| formula | space group | case | functional | migration barrier for Li by vacancies along the easiest path, by HSE06 [eV] |
|---|---|---|---|---|
| Fe11Li7O20 | C2/m, no. 12 | ion: Li, by: vacancy, directions: 1 | a search for hops corrected in HSE06 (with a learned potential, which alone relaxed some or all structures) | 0.06 |
| FeLiO2 | Pnma, no. 62 | ion: Li, by: vacancy, directions: 1 | HSE06 (on a learned potential's structures, which DFT didn't relax again where its forces were small, with any size correction from that potential's own relaxations, and in HSE06's lattice) | 0.56 |